Computed values

r2SCAN+U predicts that NiIrAsO6 in P-31c has a bulk over shear modulus of 1.99, a longitudinal sound speed of 6.03 km/s, a transverse sound speed of 3.31 km/s, a mean sound speed of 3.69 km/s, a Debye temperature of 505 K and a minimum lattice thermal conductivity of 1.5 W/(m K).
DFT (r2SCAN) predicts that V4WRh in C2/m (remark: metallic, and in good metals electrons carry most of the heat) has a bulk over shear modulus of 2.44, a longitudinal sound speed of 6.09 km/s, a transverse sound speed of 3.13 km/s, a mean sound speed of 3.51 km/s, a Debye temperature of 437 K and a minimum lattice thermal conductivity of 1.2 W/(m K).
DFT (r2SCAN) predicts that La3Y4 in I4/mmm (remark: metallic, and in good metals electrons carry most of the heat) has a bulk over shear modulus of 1.40, a longitudinal sound speed of 3.48 km/s, a transverse sound speed of 2.10 km/s, a mean sound speed of 2.32 km/s, a Debye temperature of 210 K and a minimum lattice thermal conductivity of 0.39 W/(m K).
DFT (r2SCAN) gives La4Ag2AuGa in R-3m (remark: metallic, and in good metals electrons carry most of the heat) a bulk over shear modulus of 3.06, a longitudinal sound speed of 3.29 km/s, a transverse sound speed of 1.57 km/s, a mean sound speed of 1.77 km/s, a Debye temperature of 175 K and a minimum lattice thermal conductivity of 0.39 W/(m K).
DFT (r2SCAN) predicts that V4FeNi5 in P4/mmm (remark: metallic, and in good metals electrons carry most of the heat) has a bulk over shear modulus of 2.36, a longitudinal sound speed of 6.52 km/s, a transverse sound speed of 3.39 km/s, a mean sound speed of 3.79 km/s, a Debye temperature of 500 K and a minimum lattice thermal conductivity of 1.5 W/(m K).
DFT (r2SCAN) gives Ni2PdP in Cmcm (remark: metallic, and in good metals electrons carry most of the heat) a bulk over shear modulus of 2.99, a longitudinal sound speed of 5.71 km/s, a transverse sound speed of 2.74 km/s, a mean sound speed of 3.09 km/s, a Debye temperature of 403 K and a minimum lattice thermal conductivity of 1.2 W/(m K).
DFT (r2SCAN) predicts that Ti6RhSb2 in P-62m (remark: metallic, and in good metals electrons carry most of the heat) has a bulk over shear modulus of 2.00, a longitudinal sound speed of 5.82 km/s, a transverse sound speed of 3.19 km/s, a mean sound speed of 3.55 km/s, a Debye temperature of 405 K and a minimum lattice thermal conductivity of 0.99 W/(m K).
DFT (r2SCAN) predicts that Ba2Mg3Ag in R-3m (remark: metallic, and in good metals electrons carry most of the heat) has a bulk over shear modulus of 2.47, a longitudinal sound speed of 3.12 km/s, a transverse sound speed of 1.60 km/s, a mean sound speed of 1.79 km/s, a Debye temperature of 168 K and a minimum lattice thermal conductivity of 0.35 W/(m K).
DFT (r2SCAN) gives calcium indate in Pnma a bulk over shear modulus of 2.13, a longitudinal sound speed of 6.22 km/s, a transverse sound speed of 3.35 km/s, a mean sound speed of 3.74 km/s, a Debye temperature of 478 K and a minimum lattice thermal conductivity of 1.3 W/(m K).
r2SCAN+rVV10 gives CaLa2SbN in P4/mmm (remark: metallic, and in good metals electrons carry most of the heat) a bulk over shear modulus of 1.75, a longitudinal sound speed of 4.68 km/s, a transverse sound speed of 2.66 km/s, a mean sound speed of 2.96 km/s, a Debye temperature of 302 K and a minimum lattice thermal conductivity of 0.65 W/(m K).
DFT (r2SCAN) gives Y3Rh2Sn in P4/mmm (remark: metallic, and in good metals electrons carry most of the heat) a bulk over shear modulus of 2.87, a longitudinal sound speed of 4.22 km/s, a transverse sound speed of 2.06 km/s, a mean sound speed of 2.31 km/s, a Debye temperature of 245 K and a minimum lattice thermal conductivity of 0.59 W/(m K).
DFT (r2SCAN) gives Cu2ZnZrS4 in I-42m a bulk over shear modulus of 4.32, a longitudinal sound speed of 4.92 km/s, a transverse sound speed of 2.07 km/s, a mean sound speed of 2.34 km/s, a Debye temperature of 257 K and a minimum lattice thermal conductivity of 0.69 W/(m K).
DFT (r2SCAN) gives NdHg2 in P6/mmm (remark: metallic, and in good metals electrons carry most of the heat) a bulk over shear modulus of 2.22, a longitudinal sound speed of 2.97 km/s, a transverse sound speed of 1.58 km/s, a mean sound speed of 1.76 km/s, a Debye temperature of 179 K and a minimum lattice thermal conductivity of 0.40 W/(m K).
DFT (r2SCAN) predicts that CaRh4Sn6 in I-42m (remark: metallic, and in good metals electrons carry most of the heat) has a bulk over shear modulus of 1.93, a longitudinal sound speed of 4.83 km/s, a transverse sound speed of 2.67 km/s, a mean sound speed of 2.98 km/s, a Debye temperature of 320 K and a minimum lattice thermal conductivity of 0.74 W/(m K).
DFT (r2SCAN) predicts that Ca2Pt6SnB in R-3m (remark: metallic, and in good metals electrons carry most of the heat) has a bulk over shear modulus of 2.60, a longitudinal sound speed of 4.06 km/s, a transverse sound speed of 2.05 km/s, a mean sound speed of 2.29 km/s, a Debye temperature of 258 K and a minimum lattice thermal conductivity of 0.65 W/(m K).
r2SCAN+rVV10 predicts that SrPdTe in P-6m2 (remark: metallic, and in good metals electrons carry most of the heat) has a bulk over shear modulus of 2.28, a longitudinal sound speed of 3.82 km/s, a transverse sound speed of 2.01 km/s, a mean sound speed of 2.24 km/s, a Debye temperature of 225 K and a minimum lattice thermal conductivity of 0.49 W/(m K).
r2SCAN+rVV10 predicts that Ta2WSe6 in C2/m (remark: metallic, and in good metals electrons carry most of the heat) has a bulk over shear modulus of 1.73, a longitudinal sound speed of 2.99 km/s, a transverse sound speed of 1.71 km/s, a mean sound speed of 1.90 km/s, a Debye temperature of 202 K and a minimum lattice thermal conductivity of 0.45 W/(m K).
DFT (r2SCAN) predicts that Y4RhS3 in Cmmm (remark: metallic, and in good metals electrons carry most of the heat) has a bulk over shear modulus of 1.91, a longitudinal sound speed of 5.21 km/s, a transverse sound speed of 2.89 km/s, a mean sound speed of 3.22 km/s, a Debye temperature of 343 K and a minimum lattice thermal conductivity of 0.78 W/(m K).
DFT (r2SCAN) predicts that Ti8Cu3Ag in P4/mmm (remark: metallic, and in good metals electrons carry most of the heat) has a bulk over shear modulus of 2.26, a longitudinal sound speed of 5.87 km/s, a transverse sound speed of 3.10 km/s, a mean sound speed of 3.46 km/s, a Debye temperature of 412 K and a minimum lattice thermal conductivity of 1.1 W/(m K).
DFT (r2SCAN) gives LaIrAl3 in I4mm (remark: metallic, and in good metals electrons carry most of the heat) a bulk over shear modulus of 2.47, a longitudinal sound speed of 4.68 km/s, a transverse sound speed of 2.40 km/s, a mean sound speed of 2.69 km/s, a Debye temperature of 294 K and a minimum lattice thermal conductivity of 0.71 W/(m K).
DFT (r2SCAN) predicts that Rb2AgLuF6 in I4/m has a bulk over shear modulus of 6.35, a longitudinal sound speed of 3.24 km/s, a transverse sound speed of 1.17 km/s, a mean sound speed of 1.33 km/s, a Debye temperature of 150 K and a minimum lattice thermal conductivity of 0.45 W/(m K).
r2SCAN+U predicts that Mn6O11F in C2 (remark: metallic, and in good metals electrons carry most of the heat) has a bulk over shear modulus of 2.00, a longitudinal sound speed of 8.44 km/s, a transverse sound speed of 4.62 km/s, a mean sound speed of 5.16 km/s, a Debye temperature of 724 K and a minimum lattice thermal conductivity of 2.2 W/(m K).
DFT (r2SCAN) gives TaCoIrZn in F-43m (remark: metallic, and in good metals electrons carry most of the heat) a bulk over shear modulus of 2.76, a longitudinal sound speed of 4.84 km/s, a transverse sound speed of 2.39 km/s, a mean sound speed of 2.68 km/s, a Debye temperature of 331 K and a minimum lattice thermal conductivity of 0.92 W/(m K).
DFT (r2SCAN) predicts that CaFeIrSi2 in I-4m2 (remark: metallic, and in good metals electrons carry most of the heat) has a bulk over shear modulus of 1.77, a longitudinal sound speed of 5.53 km/s, a transverse sound speed of 3.14 km/s, a mean sound speed of 3.49 km/s, a Debye temperature of 411 K and a minimum lattice thermal conductivity of 1.0 W/(m K).
DFT (r2SCAN) gives YNi3Si2 in P6/mmm (remark: metallic, and in good metals electrons carry most of the heat) a bulk over shear modulus of 1.96, a longitudinal sound speed of 6.54 km/s, a transverse sound speed of 3.61 km/s, a mean sound speed of 4.02 km/s, a Debye temperature of 500 K and a minimum lattice thermal conductivity of 1.3 W/(m K).
r2SCAN+rVV10 predicts that magnesium telluride in F-43m has a bulk over shear modulus of 2.92, a longitudinal sound speed of 3.85 km/s, a transverse sound speed of 1.87 km/s, a mean sound speed of 2.10 km/s, a Debye temperature of 194 K and a minimum lattice thermal conductivity of 0.41 W/(m K).
DFT (r2SCAN) predicts that Ba3Gd2O7 in I4/mmm (remark: metallic, and in good metals electrons carry most of the heat) has a bulk over shear modulus of 1.92, a longitudinal sound speed of 4.96 km/s, a transverse sound speed of 2.75 km/s, a mean sound speed of 3.06 km/s, a Debye temperature of 349 K and a minimum lattice thermal conductivity of 0.85 W/(m K).
DFT (r2SCAN) gives MnRuPtZn in F-43m (remark: metallic, and in good metals electrons carry most of the heat) a bulk over shear modulus of 2.18, a longitudinal sound speed of 5.05 km/s, a transverse sound speed of 2.69 km/s, a mean sound speed of 3.01 km/s, a Debye temperature of 373 K and a minimum lattice thermal conductivity of 1.0 W/(m K).
r2SCAN+rVV10 predicts that NbW2MoS8 in Pmm2 (remark: metallic, and in good metals electrons carry most of the heat) has a bulk over shear modulus of 1.57, a longitudinal sound speed of 4.25 km/s, a transverse sound speed of 2.49 km/s, a mean sound speed of 2.76 km/s, a Debye temperature of 312 K and a minimum lattice thermal conductivity of 0.74 W/(m K).
DFT (r2SCAN) gives LiCa3Si2N5 in C2/c a bulk over shear modulus of 1.67, a longitudinal sound speed of 8.15 km/s, a transverse sound speed of 4.70 km/s, a mean sound speed of 5.22 km/s, a Debye temperature of 673 K and a minimum lattice thermal conductivity of 1.8 W/(m K).
DFT (r2SCAN) gives Mg3Pd4Si in I4/mmm (remark: metallic, and in good metals electrons carry most of the heat) a bulk over shear modulus of 3.58, a longitudinal sound speed of 4.74 km/s, a transverse sound speed of 2.14 km/s, a mean sound speed of 2.41 km/s, a Debye temperature of 291 K and a minimum lattice thermal conductivity of 0.82 W/(m K).
r2SCAN+rVV10 gives BaNpS3 in Pnma a bulk over shear modulus of 2.40, a longitudinal sound speed of 4.22 km/s, a transverse sound speed of 2.19 km/s, a mean sound speed of 2.45 km/s, a Debye temperature of 241 K and a minimum lattice thermal conductivity of 0.52 W/(m K).